Simulation summary

Crystal	Space group	Method	Remark	Result
BNaO$_8$P$_2$Sr	Cc	DFT-HSE06	-	theoretical minimum vertical gap between the valence and conduction bands 7.17 eV; bandgap calculated with spin–orbit coupling (SOC) 7.12 eV
Al$_2$Ga$_4$O$_9$	C2/m	DFT-HSE06	-	theoretical minimum vertical gap between the valence and conduction bands 4.83 eV
AgInGeSe4	I-4	DFT-HSE06	-	theoretical minimum vertical gap between the valence and conduction bands 1.91 eV; crystallographic density D$_x$ 5.38 g/cm³; signed distance to the hull of all other phases (positive above) 5 meV/atom
IrO$_5$Ra$_2$	Pnma	DFT-HSE06	-	theoretical minimum vertical gap between the valence and conduction bands 1.99 eV
Li3NbO4	I-43m	DFT-HSE06	-	theoretical minimum vertical gap between the valence and conduction bands 5.65 eV; bandgap calculated with spin–orbit coupling (SOC) 5.64 eV; crystallographic density D$_x$ 4.00 g/cm³; signed distance to the hull of all other phases (positive above) -31 meV/atom
wurtzite LaN	-	DFT-HSE06	-	theoretical minimum vertical gap between the valence and conduction bands 2.34 eV
CaNdAlO4	I4mm	DFT-HSE06	4f levels left out	theoretical minimum vertical gap between the valence and conduction bands 5.16 eV
Ga$_4$Sb$_2$SnTe	I$\bar{4}$2m	DFT-HSE06	-	theoretical minimum vertical gap between the valence and conduction bands 0.68 eV
AgK$_2$S$_4$Ta	Fddd	DFT-HSE06	-	theoretical minimum vertical gap between the valence and conduction bands 3.41 eV
Ba2Mg3H10	C2/m	DFT-r2SCAN	-	theoretical minimum vertical gap between the valence and conduction bands 3.98 eV
Sb2Si2Te5	P-3m1	DFT-HSE06	-	theoretical minimum vertical gap between the valence and conduction bands 0.30 eV
HgSSi$_8$	R3m	DFT-HSE06	-	theoretical minimum vertical gap between the valence and conduction bands 1.95 eV